DFT (r2SCAN) run on amorphous GaZnO_x (Ga/Zn = 5/1), Ga atom (bonded to 4 O and 1 H; to 4 O without the defect; 1.73 Å from the defect) at interstitial H (charge -1; as H on metal; nearest metals Zn at 1.7 Å, Ga at 1.7 Å, Ga at 2.6 Å, Ga at 2.6 Å and Ga at 3.3 Å) (remark: such values missed their lab check; a learned potential made the glass; usually not the lowest form at this charge) finished: C_Q(⁷¹Ga) = 22.1 MHz, EFG asymmetry parameter η = 0.30